DFT results

| Formula | Space group | System | Method | Result |
|---|---|---|---|---|
| Cd2HgZnS4 | Pm | +3% biaxial strain in the (001) plane, other dimensions held | GLLB-SC | directionally averaged hole effective mass (harmonic mean) 0.377 m_e |
| CsUAuTe₃ | Cmcm | +2.4% biaxial strain in the (010) plane | v2-sregTM | total magnetic moment per atom 0.33 μB per atom |